r²SCAN predicts that the (100) surface of PtAgCu2 [I4/mmm] (4.0 Å film) has a work function Φ of 4.63 eV. PBEsol predicts that the (010) surface of La3Pt3P2 [Cmcm] (11.0 Å film) has a work function Φ of 3.30 eV. PBEsol predicts that the (100) face of NdRhSi$_{3}$ [I4mm, tetragonal] (film thickness 4.2 Å) has a work function Φ of 4.25 eV. MS-PBEl predicts that a slab cut parallel to the (110) plane of Au$_{4}$Si (approximately 8 Å thick, with Ag on the outermost Au sites) has a work function Φ of 3.78 eV. r²SCAN gives the (110) face of Ni$_{4}$CuAl$_{5}$ [P4/mmm, tetragonal] (film thickness 8.2 Å) a work function Φ of 4.79 eV. LDA gives the (100) face of U$_{2}$Fe$_{2}$Sn [P4/mbm, tetragonal] (film thickness 3.6 Å) a work function Φ of 3.34 eV. r²SCAN gives the (110) surface of WCo5Al4 [P4/mmm] (3.9 Å film) a work function Φ of 4.51 eV. SCAN+rVV10 gives the (0001) surface of Mo3InS3 [P63/m] (11.1 Å film) (remark: doubtful: the cells may differ in a second way, such as a distortion that only some of them made, so their differences needn't come from the stated change) a work function Φ of 4.71 eV. HISS+SOC gives the (11-20) surface of LaAlSi2 [P-3m1] (6.2 Å film) a work function Φ of 3.85 eV. optB88-vdW gives the (110) face of PdAl [P2$_{1}$3, cubic] (film thickness 3.4 Å) a work function Φ of 4.40 eV. HSE06 predicts that the (11-20) surface of Hf2CSn [R3m] (4.9 Å film) has a work function Φ of 3.40 eV. HSE06 predicts that Cl substituting for O in a sheet of TeO3 (1 in 24) (remark: doubtful) has a work function Φ of 6.58 eV. PBEsol gives the (100) face of Ca$_{6}$IrAg$_{5}$ [Cmmm, orthorhombic] (film thickness 7.6 Å) a work function Φ of 3.00 eV. PBEsol gives the (110) face of ordered Ba$_{0.5}$Ca$_{0.5}$Au [Fm$\bar{3}$m, cubic] (film thickness 10.7 Å) a work function Φ of 2.32 eV. SG4 predicts that the (110) face of Rh$_{3}$Cu$_{7}$ [C2/m, monoclinic] (film thickness 14.1 Å) has a work function Φ of 4.63 eV. PBEsol predicts that the (110) face of Pt$_{3}$Au [P4/mmm, tetragonal] (film thickness 5.9 Å) has a work function Φ of 5.71 eV.